Calculated properties

Q: What does DFT-r2SCAN give for TiFeCo2 (No. 225)?
A: The mass per unit volume is 7.46 g/cm^3, the energy relative to the most stable decomposition products is 7 meV atom⁻¹, the atomization energy per atom is 5.01 eV/atom and the density of states at the Fermi level is 0.46 per eV per atom.

Q: What does DFT-r2SCAN give for RhF4 (rhodium(IV) fluoride) (No. 43)?
A: The mass per unit volume is 4.73 g/cm^3 and the atomization energy per atom is 3.44 eV/atom.

Task: estimate the DFT-r2SCAN result for Pd4As2Se7 (No. 1).
Answer: mass per unit volume 5.28 g/cm^3, energy relative to the most stable decomposition products 45 meV atom⁻¹ and atomization energy per atom 3.35 eV/atom

Q: What does r²SCAN+rVV10 give for K2AuAs (No. 63)?
A: The mass per unit volume is 5.08 g/cm^3 and the atomization energy per atom is 2.78 eV/atom.

Q: What does DFT-r2SCAN give for Tm6InSn (No. 225)?
A: The mass per unit volume is 9.63 g/cm^3 and the density of states at the Fermi level is 1.05 per eV per atom.

Q: What does DFT-r2SCAN give for Ba4CoZnAs4 (No. 2)?
A: The mass per unit volume is 5.33 g/cm^3, the energy relative to the most stable decomposition products is 55 meV atom⁻¹ and the atomization energy per atom is 3.63 eV/atom.

Q: What does DFT-PBE give for SbPO4 (antimony orthophosphate) (No. 11)?
A: The mass per unit volume is 4.01 g/cm^3, the energy relative to the most stable decomposition products is -115 meV atom⁻¹ and the atomization energy per atom is 4.97 eV/atom.
Measurements on it find a density of 4.45 g/cm³ (X-ray density).

Task: estimate the r²SCAN+D4 result for Hf2I3Br3 (Pmmn).
Answer: mass per unit volume 5.68 g/cm^3 and energy relative to the most stable decomposition products 8 meV atom⁻¹

Q: What does DFT-PBE give for PbAl2O4 (lead aluminate) (No. 8)?
A: The mass per unit volume is 4.96 g/cm^3, the energy relative to the most stable decomposition products is 36 meV atom⁻¹ and the atomization energy per atom is 5.62 eV/atom.
Experiment gives PbAl2O4 (P21) a density of 5640 kg/m³.

Task: estimate the DFT-r2SCAN result for Zr2Ir (No. 140).
Answer: mass per unit volume 10.19 g/cm^3, atomization energy per atom 6.90 eV/atom and density of states at the Fermi level 0.973 per eV per atom

Q: What does DFT-PBE give for ErIr3B2 (No. 191)?
A: The mass per unit volume is 15.75 g/cm^3, the energy relative to the most stable decomposition products is -37 meV atom⁻¹ and the density of states at the Fermi level is 0.33 per eV per atom.
Experiment gives ErIr3B2 (C2/m) a density of 16.16 g/cm³ (calculated from unit cell, X-ray diffraction).

Task: estimate the DFT-r2SCAN result for LaMnC2 (No. 26).
Answer: mass per unit volume 6.17 g/cm^3, energy relative to the most stable decomposition products 9 meV atom⁻¹, atomization energy per atom 5.88 eV/atom and density of states at the Fermi level 0.22 per eV per atom

Task: estimate the DFT-PBE result for CrSeF (No. 109).
Answer: mass per unit volume 4.38 g/cm^3, energy relative to the most stable decomposition products 126 meV atom⁻¹ and atomization energy per atom 3.98 eV/atom

Task: estimate the r²SCAN+rVV10 result for CaNdAlO4 (No. 129).
Answer: mass per unit volume 5.56 g/cm^3 and energy relative to the most stable decomposition products 19 meV atom⁻¹
When CaNdAlO4 (K2NiF4 type, I4/mmm) is measured, the density is 5.52 g/cm³.

Task: estimate the DFT-r2SCAN result for WMn3B4 (Pm).
Answer: mass per unit volume 8.98 g/cm^3, energy relative to the most stable decomposition products 16 meV atom⁻¹, atomization energy per atom 5.74 eV/atom and density of states at the Fermi level 0.23 per eV per atom

Q: What does r²SCAN+U give for CsFeO2 (R-3c)?
A: The mass per unit volume is 4.93 g/cm^3.

Task: estimate the r²SCAN+D4 result for BiSc2Se3I3 (No. 59).
Answer: mass per unit volume 5.02 g/cm^3

Task: estimate the DFT-r2SCAN result for CoNiAl2 (No. 123).
Answer: mass per unit volume 6.11 g/cm^3, energy relative to the most stable decomposition products -11 meV atom⁻¹, atomization energy per atom 4.76 eV/atom and density of states at the Fermi level 0.25 per eV per atom

Task: estimate the DFT-r2SCAN result for Pa2TiO6 (No. 15).
Answer: mass per unit volume 8.87 g/cm^3, energy relative to the most stable decomposition products 9 meV atom⁻¹, atomization energy per atom 7.50 eV/atom and density of states at the Fermi level 0.28 per eV per atom

Task: estimate the DFT-r2SCAN result for TiNi9Si2 (No. 123).
Answer: mass per unit volume 8.16 g/cm^3, energy relative to the most stable decomposition products 6 meV atom⁻¹, atomization energy per atom 5.10 eV/atom and density of states at the Fermi level 0.40 per eV per atom

Task: estimate the DFT-r2SCAN result for KMg2Mn2As3 (No. 99).
Answer: mass per unit volume 3.68 g/cm^3, energy relative to the most stable decomposition products 28 meV atom⁻¹ and atomization energy per atom 3.08 eV/atom

Task: estimate the r²SCAN+U result for Ga4VO8 (No. 12).
Answer: mass per unit volume 5.31 g/cm^3 and energy relative to the most stable decomposition products -2 meV atom⁻¹

Task: estimate the r²SCAN+U+rVV10 result for NiFeO2(OH) (R3m).
Answer: mass per unit volume 4.85 g/cm^3 and energy relative to the most stable decomposition products 43 meV atom⁻¹

Q: What does r²SCAN+U give for Co2SiO4 (dicobalt silicate) (No. 62)?
A: The mass per unit volume is 4.71 g/cm^3 and the energy relative to the most stable decomposition products is -20 meV atom⁻¹.
In experiments on it, the density is 4.63 g/cm³ (orthorhombic, 298 K).